When Cr3Mn2Ga2 (R-3m) is calculated with r2SCAN, the electrons per atom (filled shells, Cr 3d) is 5.0, the band centre from the Fermi level (filled shells, Cr 3d) is -2.31 eV, the electrons per atom (filled shells, Mn 3d) is 5.6, the band centre from the Fermi level (filled shells, Mn 3d) is -3.17 eV, the electrons per atom (filled shells, Ga 4s) is 1.2 and the band centre from the Fermi level (filled shells, Ga 4s) is -7.36 eV.

When C6H4Ag2AsNO6 (P21) is calculated with r2SCAN+rVV10, the electrons per atom (filled shells, H 1s) is 0.6 and the band centre from the valence band top (filled shells, H 1s) is -7.21 eV.

We ran r2SCAN+rVV10 on C4H2N4S4 (C2/c) and found that its electrons per atom (filled shells, C 2p) is 2.5, its band centre from the valence band top (filled shells, C 2p) is -4.86 eV, its electrons per atom (filled shells, H 1s) is 0.7, its band centre from the valence band top (filled shells, H 1s) is -6.67 eV, its electrons per atom (filled shells, N 2p) is 3.3 and its band centre from the valence band top (filled shells, N 2p) is -3.43 eV.

When KBiCdCl6 (P-31c) is calculated with r2SCAN+rVV10, the electrons per atom (filled shells, K 3p) is 6.0, the band centre from the valence band top (filled shells, K 3p) is -11.32 eV, the electrons per atom (filled shells, Bi 6s) is 2.0, the band centre from the valence band top (filled shells, Bi 6s) is -8.58 eV, the electrons per atom (filled shells, Bi 6p) is 1.8 and the electrons per atom (filled shells, Cd 4d) is 10.

We ran r2SCAN+U on CsV3O(PO4)(P2O7)2 (Cm) and found that its electrons per atom (filled shells, Cs 5p) is 6.0, its band centre from the valence band top (filled shells, Cs 5p) is -6.90 eV, its electrons per atom (filled shells, V 3d) is 2.9, its band centre from the valence band top (filled shells, V 3d) is -3.88 eV, its electrons per atom (filled shells, P 3p) is 1.1 and its band centre from the valence band top (filled shells, P 3p) is -6.50 eV.

We ran r2SCAN on La4Rh4Ge3 (C2/c) and found that its electrons per atom (filled shells, La 5d) is 2.1, its band centre from the Fermi level (filled shells, La 5d) is -2.50 eV, its electrons per atom (filled shells, La 4f) is 0.2, its band centre from the Fermi level (filled shells, La 4f) is -1.87 eV, its electrons per atom (filled shells, Rh 4d) is 8.3 and its band centre from the Fermi level (filled shells, Rh 4d) is -2.54 eV.

We ran r2SCAN+rVV10 on Ba8P3NCl4 (R-3m) and found that its electrons per atom (filled shells, Cl 3p) is 5.7 and its band centre from the valence band top (filled shells, Cl 3p) is -4.75 eV.

When C10H12FNO3 (P21) is calculated with r2SCAN+rVV10, the electrons per atom (filled shells, N 2p) is 3.9, the band centre from the valence band top (filled shells, N 2p) is -7.12 eV, the electrons per atom (filled shells, F 2p) is 5.3 and the band centre from the valence band top (filled shells, F 2p) is -5.24 eV.

When Y2ScPdO (P4/mmm) is calculated with r2SCAN, the electrons per atom (filled shells, Y 4d) is 2.0, the band centre from the Fermi level (filled shells, Y 4d) is -1.95 eV, the electrons per atom (filled shells, Sc 3d) is 1.6, the band centre from the Fermi level (filled shells, Sc 3d) is -2.15 eV, the electrons per atom (filled shells, Pd 4d) is 9.2 and the band centre from the Fermi level (filled shells, Pd 4d) is -3.08 eV.

We ran r2SCAN on ZrPd2In2 (Pmmn) and found that its electrons per atom (filled shells, Zr 4d) is 2.8, its band centre from the Fermi level (filled shells, Zr 4d) is -2.35 eV, its electrons per atom (filled shells, Pd 4d) is 9.2, its band centre from the Fermi level (filled shells, Pd 4d) is -3.56 eV, its electrons per atom (filled shells, In 5s) is 1.1 and its band centre from the Fermi level (filled shells, In 5s) is -5.81 eV.

When AgInAlSe4 (I-4) is calculated with r2SCAN+rVV10, the electrons per atom (filled shells, Se 4p) is 4.5 and the band centre from the Fermi level (filled shells, Se 4p) is -2.28 eV.

We ran r2SCAN+rVV10 on Rb2SrCdBi2 (Pmc21) and found that its electrons per atom (filled shells, Rb 4p) is 6.0, its band centre from the valence band top (filled shells, Rb 4p) is -12.62 eV, its electrons per atom (filled shells, Cd 4d) is 10, its band centre from the valence band top (filled shells, Cd 4d) is -8.72 eV, its electrons per atom (filled shells, Bi 6s) is 1.8 and its band centre from the valence band top (filled shells, Bi 6s) is -10.12 eV.

When ordered Hf0.5Zr0.5Ni (Amm2) is calculated with r2SCAN, the electrons per atom (filled shells, Hf 5d) is 3.1, the band centre from the Fermi level (filled shells, Hf 5d) is -2.37 eV, the electrons per atom (filled shells, Zr 4d) is 3.2, the band centre from the Fermi level (filled shells, Zr 4d) is -2.33 eV, the electrons per atom (filled shells, Ni 3d) is 8.8 and the band centre from the Fermi level (filled shells, Ni 3d) is -2.45 eV.

We ran r2SCAN+rVV10 on C4H12Cl2CuN20 (P4nc) and found that its electrons per atom (filled shells, H 1s) is 0.4, its band centre from the valence band top (filled shells, H 1s) is -8.49 eV, its electrons per atom (filled shells, Cl 3p) is 5.7 and its band centre from the valence band top (filled shells, Cl 3p) is -2.03 eV.

When SrCoTaO5 (C2/c) is calculated with r2SCAN+U, the electrons per atom (filled shells, Co 3d) is 6.8, the band centre from the valence band top (filled shells, Co 3d) is -4.46 eV, the electrons per atom (filled shells, Ta 5d) is 2.3, the band centre from the valence band top (filled shells, Ta 5d) is -3.91 eV, the electrons per atom (filled shells, O 2p) is 5.1 and the band centre from the valence band top (filled shells, O 2p) is -2.49 eV.

When Sc6N5 (C2/m) is calculated with r2SCAN, the electrons per atom (filled shells, Sc 3d) is 1.5, the band centre from the Fermi level (filled shells, Sc 3d) is -3.31 eV, the electrons per atom (filled shells, N 2p) is 4.3 and the band centre from the Fermi level (filled shells, N 2p) is -3.93 eV.

We ran r2SCAN on CrRh4 (I4/mmm) and found that its electrons per atom (filled shells, Cr 3d) is 4.9, its band centre from the Fermi level (filled shells, Cr 3d) is -2.13 eV, its electrons per atom (filled shells, Rh 4d) is 8.2 and its band centre from the Fermi level (filled shells, Rh 4d) is -3.03 eV.

When Y2Cu3ZnAl4 (P-4m2) is calculated with r2SCAN, the electrons per atom (filled shells, Y 4d) is 2.2, the band centre from the Fermi level (filled shells, Y 4d) is -2.07 eV, the electrons per atom (filled shells, Cu 3d) is 9.7, the band centre from the Fermi level (filled shells, Cu 3d) is -3.57 eV, the electrons per atom (filled shells, Zn 3d) is 9.9 and the band centre from the Fermi level (filled shells, Zn 3d) is -7.61 eV.

We ran r2SCAN+rVV10 on AgScP2Se6 (P-31c) and found that its electrons per atom (filled shells, Ag 4d) is 9.9, its band centre from the valence band top (filled shells, Ag 4d) is -3.03 eV, its electrons per atom (filled shells, Sc 3d) is 1.6, its band centre from the valence band top (filled shells, Sc 3d) is -2.52 eV, its electrons per atom (filled shells, P 3p) is 3.0 and its electrons per atom (filled shells, Se 4p) is 4.5.

When AuPS2 (Cm) is calculated with r2SCAN+rVV10, the electrons per atom (filled shells, Au 5d) is 9.4, the band centre from the valence band top (filled shells, Au 5d) is -4.71 eV, the electrons per atom (filled shells, P 3p) is 3.2, the electrons per atom (filled shells, S 3p) is 4.5 and the band centre from the valence band top (filled shells, S 3p) is -2.92 eV.

When V2OF5 (C2) is calculated with r2SCAN+U, the electrons per atom (filled shells, V 3d) is 2.9, the band centre from the valence band top (filled shells, V 3d) is -3.15 eV, the electrons per atom (filled shells, O 2p) is 4.6, the band centre from the valence band top (filled shells, O 2p) is -3.87 eV, the electrons per atom (filled shells, F 2p) is 5.6 and the band centre from the valence band top (filled shells, F 2p) is -4.99 eV.

When Hf2GaN (R-3m) is calculated with r2SCAN, the electrons per atom (filled shells, N 2p) is 4.0 and the band centre from the Fermi level (filled shells, N 2p) is -6.07 eV.

When Rb2NiAuBr6 (I4/mmm) is calculated with r2SCAN+U+rVV10, the electrons per atom (filled shells, Br 4p) is 5.5 and the band centre from the valence band top (filled shells, Br 4p) is -2.29 eV.

We ran r2SCAN+rVV10 on Na(H3PO4)(HSO4) (P21) and found that its electrons per atom (filled shells, O 2p) is 5.0 and its band centre from the valence band top (filled shells, O 2p) is -2.91 eV.

We ran r2SCAN on K2PbF6 (potassium hexafluoroplumbate) (P-3m1) and found that its electrons per atom (filled shells, F 2p) is 5.6 and its band centre from the valence band top (filled shells, F 2p) is -0.86 eV.

We ran r2SCAN+rVV10 on Sn3As (Pmm2) and found that its electrons per atom (filled shells, As 4p) is 3.6 and its band centre from the Fermi level (filled shells, As 4p) is -2.74 eV.

When Bi2Sn4Se7 (C2/m) is calculated with r2SCAN+rVV10, the electrons per atom (filled shells, Se 4p) is 4.5 and the band centre from the Fermi level (filled shells, Se 4p) is -3.17 eV.

We ran r2SCAN+rVV10 on SrLa2GeN (P4/mmm) and found that its electrons per atom (filled shells, Ge 4p) is 3.4, its band centre from the Fermi level (filled shells, Ge 4p) is -1.86 eV, its electrons per atom (filled shells, N 2p) is 4.1 and its band centre from the Fermi level (filled shells, N 2p) is -3.19 eV.

When α-zirconium oxide phosphate (C2/m) is calculated with r2SCAN, the electrons per atom (filled shells, Zr 4d) is 1.7, the band centre from the valence band top (filled shells, Zr 4d) is -3.59 eV, the electrons per atom (filled shells, P 3p) is 1.0, the band centre from the valence band top (filled shells, P 3p) is -5.07 eV, the electrons per atom (filled shells, O 2p) is 5.0 and the band centre from the valence band top (filled shells, O 2p) is -2.67 eV.

We ran r2SCAN+rVV10 on Ni(O2)2F2 (Pca21) and found that its electrons per atom (filled shells, Ni 3d) is 8.1, its band centre from the valence band top (filled shells, Ni 3d) is -1.35 eV, its electrons per atom (filled shells, O 2p) is 3.8, its band centre from the valence band top (filled shells, O 2p) is -5.57 eV, its electrons per atom (filled shells, F 2p) is 5.7 and its band centre from the valence band top (filled shells, F 2p) is -3.19 eV.

We ran r2SCAN+rVV10 on Gd(OH)2Cl (Pnma) and found that its electrons per atom (filled shells, Gd 5d) is 1.2, its band centre from the valence band top (filled shells, Gd 5d) is -2.68 eV, its electrons per atom (filled shells, Gd 4f) is 7.1, its band centre from the valence band top (filled shells, Gd 4f) is -2.44 eV, its electrons per atom (filled shells, O 2p) is 4.9 and its band centre from the valence band top (filled shells, O 2p) is -2.65 eV.

When Rb3LaP2S8 (P21) is calculated with r2SCAN+rVV10, the electrons per atom (filled shells, Rb 4p) is 6.0, the band centre from the valence band top (filled shells, Rb 4p) is -10.23 eV, the electrons per atom (filled shells, La 5d) is 1.7, the electrons per atom (filled shells, La 4f) is 0.2, the band centre from the valence band top (filled shells, La 4f) is -1.48 eV and the electrons per atom (filled shells, P 3p) is 2.8.